At the HSEsol level, iron phosphorus trisulfide (C2/m, #12) (+2.25% equibiaxial strain in (001), other strain components zero) shows a total magnetic moment per atom of 0.80 μB per atom.

At the r²SCAN level, trivanadium silicide (P6<sub>3</sub>/mmc, #194) shows a total magnetic moment per atom of 0.27 μB per atom.

At the GGA-PBEsol level, TiRuFe2O6 (R3) shows a total magnetic moment per atom of 0.00 μB per atom.

At the GGA-PBE level, MnFe<sub>6</sub>Co (P4/mmm, #123) (100% unlike-species pairs, P4/mmm ordering) shows a total magnetic moment per atom of 2.05 μB per atom.